Calculated properties

We ran DFT-r2SCAN on CaV2O6 (space group P-3) (window: 120 400) (remark: with a line 98% as strong at 154 cm⁻¹) and found that its frequency of the most intense Raman mode in the 120–400 cm⁻¹ range is 305 cm⁻¹.